When trigonal lanthanum yttrium oxide [P3m1, no. 156] (uniaxially strained by +2.4% along [1-100]) is calculated with SevenNet-0 (machine-learned potential), the V/N is 15.3 A^3/atom.